DFT results

MnMoTeBr3 [Pm]; r2SCAN+U+rVV10; largest local moment 4.57 Bohr magnetons; saturation magnetisation μ_0M_s 0.00 T; energy by which FM order is favored over the best competing order -0.9 meV per magnetic atom
orthorhombic RuOCl₂F [No. 71]; r2SCAN+rVV10; largest local moment 1.13 Bohr magnetons; saturation magnetisation μ_0M_s 0.00 T; energy by which FM order is favored over the best competing order -220 meV per magnetic atom
orthorhombic CsMnPdCl₅ [No. 74]; PBE; largest local moment 4.26 Bohr magnetons; saturation magnetisation μ_0M_s 0.00 T; energy by which FM order is favored over the best competing order -44 meV per magnetic atom
cubic Yb₄Mg₃Ga [No. 229]; r2SCAN; largest local moment 0.13 Bohr magnetons; saturation magnetisation μ_0M_s 0.03 T; magnitude of the spin polarisation P at the Fermi energy 55 %; energy by which FM order is favored over the best competing order 0.6 meV per magnetic atom
orthorhombic Mn₃CoPd₂As₃ [No. 38]; r2SCAN; largest local moment 4.06 Bohr magnetons; saturation magnetisation μ_0M_s 0.94 T; magnitude of the spin polarisation P at the Fermi energy 55 %; energy by which FM order is favored over the best competing order 10.4 meV per magnetic atom
tetragonal Cs₃Tl₄Fe₂F₁₁ [No. 139]; r2SCAN+U (remark: the magnetic order is undecided); largest local moment 3.45 Bohr magnetons; saturation magnetisation μ_0M_s 0.00 T
Ti2TaMo [F-43m]; r2SCAN+rVV10; largest local moment 1.00 Bohr magnetons; saturation magnetisation μ_0M_s 0.38 T; magnitude of the spin polarisation P at the Fermi energy 30 %; energy by which FM order is favored over the best competing order 49 meV per magnetic atom
cubic CoO [No. 223]; r2SCAN+U; largest local moment 2.48 Bohr magnetons; saturation magnetisation μ_0M_s 0.00 T; energy by which FM order is favored over the best competing order -64 meV per magnetic atom; vs experiment: CoO (Fm-3m): ordered moment = 3.8 μB (for Co, bulk)
rhombohedral K₂Ni₂PtO₆ [No. 146]; r2SCAN; largest local moment 1.62 Bohr magnetons; saturation magnetisation μ_0M_s 0.00 T; energy by which FM order is favored over the best competing order -2 meV per magnetic atom
tetragonal GdIr₂Be₂ [No. 139]; r2SCAN; largest local moment 7.05 Bohr magnetons; saturation magnetisation μ_0M_s 1.09 T; magnitude of the spin polarisation P at the Fermi energy 10 %; energy by which FM order is favored over the best competing order 3 meV per magnetic atom
Hf9Zr4Fe23 [Amm2]; r2SCAN; largest local moment 2.61 Bohr magnetons; saturation magnetisation μ_0M_s 0.90 T; magnitude of the spin polarisation P at the Fermi energy 4 %; energy by which FM order is favored over the best competing order 52 meV per magnetic atom
monoclinic Li₂Pd₅F₁₂ [No. 12]; r2SCAN; largest local moment 1.36 Bohr magnetons; saturation magnetisation μ_0M_s 0.00 T; energy by which FM order is favored over the best competing order -48 meV per magnetic atom